When the recoil ejection of N from the surface of bare AlN(10-10) (kick 50° from the outward normal at a random open azimuth to the N atom, which has 3 N-Al bonds to the surface and is outermost, 0.93 nm² cell at 0 K, one trajectory after a recoil of 10.58 eV) is calculated with r²SCAN molecular dynamics, the nitrogen height increase Δh at 7.17 fs is 0.55 Å, the nitrogen height increase Δh at 14.41 fs is 1.04 Å, the nitrogen height increase Δh at 24.37 fs is 1.57 Å, the nitrogen height increase Δh at 34.81 fs is 2.03 Å, the nitrogen height increase Δh at 49.42 fs is 2.55 Å and the nitrogen height increase Δh at 66.58 fs is 3.04 Å.

When the recoil ejection of N from the surface of clean NbN(100) surface (PKA: outermost N with 5 N–Nb bonds to the surface, E_PKA = 7.93 eV, direction: outward normal, cell: 0.78 nm², temperature: 0 K, one trajectory) is calculated with r²SCAN molecular dynamics, the nitrogen height increase Δh at 5.23 fs is 0.54 Å, the nitrogen height increase Δh at 10.97 fs is 1.07 Å, the nitrogen height increase Δh at 16.76 fs is 1.51 Å, the nitrogen height increase Δh at 26.43 fs is 2.03 Å, the nitrogen height increase Δh at 40.92 fs is 2.55 Å and the nitrogen height increase Δh at 57.76 fs is 3.02 Å.